{"formula": "Cu2InGaO4", "sg": "C2/m", "case": "at 7.5 GPa", "xc": "DFT (r2SCAN)", "lowest optical phonon frequency at Γ (imaginary shown as negative) [cm⁻¹]": 99.61}
{"formula": "Y6ScAlN8", "sg": "P2/m", "xc": "PET-MAD-S 1.6 (machine-learned potential)", "lowest optical phonon frequency at Γ (imaginary shown as negative) [cm⁻¹]": -120.3}
{"formula": "Hf1 N6 Zr5", "sg": "C2/m, no. 12", "xc": "MACE-MPA-0 (machine-learned potential)", "lowest optical phonon frequency at Γ (imaginary shown as negative) [cm⁻¹]": 94.76}
{"formula": "F2 Lu1 Se2 Y1", "sg": "R3̄m, no. 166", "case": "biaxially strained by -1.6% in the (0001) plane", "xc": "DFT (PBE)", "lowest optical phonon frequency at Γ (imaginary shown as negative) [cm⁻¹]": 44.37, "average electronic part of the relative permittivity": 5.730}